Computed values

Task: estimate the Boltzmann equation in PET-MAD, on a structure that the potential relaxed and DFT didn't result for Ca2AuP in Fm-3m (temperature: 300).
Answer: proportion of lattice thermal conductivity due to interband phonon tunnelling at 300 K (Boltzmann transport, machine-learned interatomic potential) 20.01 %, fraction of the scattering of heat-carrying phonons arising from four-phonon (4ph) processes at 300 K in a Boltzmann transport calculation with a machine learning interatomic potential (MLIP) 18.8 %, κ-weighted median phonon MFP (MLIP, BTE, 300 K) 1.7 nm, MLIP lattice thermal conductivity in the a direction at 300 K from the phonon BTE 1.12 W/m·K, BTE-calculated LTC along the b axis at 300 K using a machine-learning force field (MLFF) 1.12 W/m·K and κph ∥ c (300 K, BTE, ML potential) 1.12 W/m·K